Calculations on C1 Nb2 S1 Te1 [P3m1] with SevenNet-l3i5+D3(BJ) (machine-learned potential) yield a shear modulus (Hill average) of 16.67 GPa, a Young's modulus (Hill average) of 45.59 GPa, an elastic constant C11 of 161.0 GPa, an elastic constant C12 of 70.52 GPa, an elastic constant C13 of 24.17 GPa and an elastic constant C33 of 53.31 GPa.